DFT results

When monoclinic ordered Al₀.₈₇₅Ga₀.₁₂₅Te₀.₃₇₅Se₀.₃₇₅S₀.₂₅ (space group Pm) is calculated with PBE+D3(BJ), the electron effective mass is 0.60 electron masses.
When rhombohedral PbSnI₆ (space group R3) is calculated with optB88-vdW, the electron effective mass is 0.87 electron masses.